First-principles data

At the RPBE//rev-vdW-DF2 level, the reaction H2* → 2 H* on Mo(110) precovered with 2.3 (EtCp) per nm² (1.75 nm² cell) (remark: the saddle has no imaginary mode on a rigid slab; the saddle is mainly another motion than the bond's breaking) shows a reverse Ea relative to isolated adsorbed products of 1.07 eV and a TS energy vs. gas-phase reactant of 0.29 eV.